low-density amorphous InGaZnO₄ (5.24 g/cm³), Zn atom (bonded to 4 O; 3.68 Å from the defect) at an O vacancy (charge 0; the missing O was bonded to 1 Ga and 3 Zn; nearest metals Ga at 1.6 Å, Zn at 1.7 Å, Zn at 2.5 Å, Zn at 2.6 Å and Zn at 3.7 Å) by LAK on r²SCAN geometries (remark: such values missed their lab check; a learned potential made the glass) → electric quadrupole interaction constant C_Q(⁶⁷Zn) 20.4 MHz